DFT results

| compound | case | functional | remark | stable charge with the Fermi level at the VBM of ZnO [e] | stable charge with the Fermi level at the CBM of ZnO [e] |
|---|---|---|---|---|---|
| N on O's site with added H near the interface of amorphous Al2O3 on ZnO(11-20) | at a depth of 2.3 Å in the ZnO from interface 1 | HISS | one site in one model; shallow levels aren't counted; the passivant doesn't stay bonded at the defect; a more oxidized form may be more stable | 4 | 0.00 |